DFT results

We ran LAK on ZrTaSnS6 [Cm] (remark: doubtful: it includes the strain energy of another functional's geometry) and found that its E_f is -1.1 eV/atom.
When Ta2Ni2Au [P4/mbm] is calculated with DFT (r2SCAN) (remark: doubtful: it includes the strain energy of another functional's geometry), the E_f is -0.2 eV/atom.
When In4NAs3 [Pmm2] is calculated with PET-OMAD-S (machine-learned potential), the E_f is -0.1 eV/atom.
We ran SevenNet-0 (machine-learned potential) on Ga4As3Bi [P-43m] and found that its E_f is -0.2 eV/atom.
We ran DFT (PBEsol) on CaPbCu4O6 [P21/m] and found that its E_f is -1.0 eV/atom.
When MgZrRuRh [P-43m] is calculated with PET-MAD-S 1.6 (machine-learned potential), the E_f is -0.6 eV/atom.
We ran MS-B86bl on Sn2Ge3Se5 [Immm] and found that its E_f is -0.2 eV/atom.
When YGaCO [R-3m] is calculated with DFT (PBEsol), the E_f is -1.4 eV/atom.
We ran DFT (r2SCAN) on SrAuIn2Ge [I4mm] and found that its E_f is -0.6 eV/atom.
We ran MS2 on Ta2Mo5 [R-3m] and found that its E_f is -0.1 eV/atom.
When SrNiGe2 [Cmcm] is calculated with DFT (PBEsol), the E_f is -0.6 eV/atom.
We ran SevenNet-l3i5 (machine-learned potential) on Ag4BaAs2 [R-3m] and found that its E_f is -0.4 eV/atom.
When YbAg2P2 [P-3m1] is calculated with DFT (PBEsol), the E_f is -0.5 eV/atom.
When Nb2CoZn [P4/mmm] is calculated with vdW-DF (remark: doubtful: it includes the strain energy of another functional's geometry), the E_f is 0.0 eV/atom.
We ran PET-MAD-S 1.6+D3(BJ) (machine-learned potential) on Cd4S2SeTe [I-42m] and found that its E_f is -0.7 eV/atom.
When IrCo2CuAl4 [R-3m] is calculated with PET-OMat-S (machine-learned potential), the E_f is -0.6 eV/atom.